Computed values

| Formula | Space group | System | Theory | Remark | Work function [eV] | lab value |
|---|---|---|---|---|---|---|
| Cd1 Cl2 | - | point defect In_Cd in a sheet, with 25% indium | PBE+D3(BJ) | doubtful | 5.27 | - |
| As3 P1 Ta2 (010) surface | Cm, monoclinic | 10.0 Å slab | revPBE | - | 4.44 | - |
| Al2 Co1 (001) surface | I4/mmm, tetragonal | 8.3 Å slab | DFT-r2SCAN | - | 3.20 | - |
| C1 Cr1 Mo1 N1 (11-20) surface | P3m1, trigonal | 4.2 Å slab | DFT-r2SCAN | doubtful | 4.32 | - |
| NbWS4 | - | sheet | DFT-r2SCAN | - | 6.05 | - |
| WC-type NbN (11-20) surface | - | 5.9 Å slab | DFT-PBEsol | - | 4.08 | NbN (phase not stated): work function = 3.92 eV |
| S3 Se1 V1 W1 | - | isolated sheet | DFT-PBE | doubtful | 5.45 | - |
| Cu1 Hf2 Ni1 (010) surface | Amm2, orthorhombic | 8.1 Å slab | DFT-PBEsol | - | 3.70 | - |